Computed values

Calculations on TaHfInO6 in P-31c (at a temperature of 300 K) with r²SCAN yield a phonon frequency at which cumulative κ_lat reaches 50% of the total of 51 cm-1 and a phonon frequency at which cumulative κ_lat reaches 90% of the total of 174 cm-1. Calculations on Ta2MnCa2O8 in C2/c (at a temperature of 300 K) with r²SCAN+U yield a phonon frequency at which cumulative κ_lat reaches 50% of the total of 55 cm-1 and a phonon frequency at which cumulative κ_lat reaches 90% of the total of 386 cm-1. Calculations on YSi3 in I4/mmm (at a temperature of 300 K) with r²SCAN yield a phonon frequency at which cumulative κ_lat reaches 50% of the total of 68 cm-1 and a phonon frequency at which cumulative κ_lat reaches 90% of the total of 173 cm-1. With r²SCAN, we obtain for Mg3N2 in R-3c (at 600 K) a phonon frequency at which cumulative κ_lat reaches 50% of the total of 137 cm-1 and a phonon frequency at which cumulative κ_lat reaches 90% of the total of 356 cm-1.